DFT (PBEsol) run on monoclinic Ir1 O8 Ru3 [No. 12] finished: volume = 10.4 Å³ per atom
GFN1-xTB (tight binding) run on Ge3C2 [R3m] finished: volume = 15.4 Å³ per atom